TiMoRe2 [Fm-3m] (-1% biaxial strain in the (110) plane) was studied in DFT (PBE), where its lowest optical phonon at the zone centre (negative if imaginary) equals 175.2 cm⁻¹.

chalcopyrite NaPN2 ((001) biaxial strain, ε = -1.6%) was studied in GW (G₀W₀@PBEsol), where its calculated band gap equals 6.49 eV.

Within DFT (PBE), a 2D sheet of W2SSe3 (both in-plane lattice constants changed by +0.5%) is found to have an energy relative to the unstrained cell of 0.623 meV/atom and a mean in-plane stress, positive in tension of 0.738 N/m.

V6PtPd [Pm-3] (+0.75% biaxial strain in the (001) plane) was studied in DFT (PBEsol), where its density equals 9.303 g/cm³, its mean distance to the nearest neighbour equals 2.443 Å, its shortest distance from Pd to its first shell of neighbours equals 2.654 Å, its longest distance from Pd to its first shell of neighbours equals 2.676 Å and its strain normal to the (001) plane equals -0.502 %.

Mg5ZnO6 [Cmmm, no. 65] (external pressure of 12 GPa) was studied in DFT (PBEsol), where its volume equals 8.8 Å³/atom.

GaAl3N4 [P-43m, no. 215] was studied in PBE+D3(BJ), where its volume equals 10.7 Å³/atom.

Within SevenNet-0 (machine-learned potential), NaLaHf2O6 [Imm2, no. 44] is found to have a formation energy of -3.32 eV/atom.

Within r2SCAN meta-GGA, Te3MoO12 [P4/mmm] is found to have a calculated band gap of 0.77 eV.

La3Ti2N3O4 [I-4m2, no. 119] ((001) biaxial strain, ε = -1.5%) was studied in DFT (PBE), where its hole mass (harmonic mean over directions) equals 0.645 m_e, its energy relative to the unstrained cell equals 5.547 meV/atom and its mean in-plane stress, positive in tension equals -4.565 GPa.

A 2D sheet of Al2InGaTeSe3 (both in-plane lattice constants changed by -1%) was studied in DFT (PBE) (remark: doubtful), where its electron affinity equals 3.91 eV.

Measurements on Al (phase not stated) find a density of 2.7 g/cm³ (293 K, cubic). bcc aluminum was studied in DFT (PBEsol), where its density equals 2.694 g/cm³, its mean distance to the nearest neighbour equals 2.785 Å, its lattice constant a equals 3.216 Å and its mean distance from the Al site to its 8 nearest neighbours equals 2.785 Å.

Within DFT (PBEsol), L12 Ni3Au (remark: without LO-TO splitting) is found to have a highest zone-center phonon frequency of 256 cm-1.